{"formula": "Mn2Pd6B", "sg": "Fm-3m", "xc": "r²SCAN", "interband part of Im ε(ω) at a photon energy of 3 eV": 11, "interband part of Im ε(ω) at a photon energy of 5 eV": 5.3}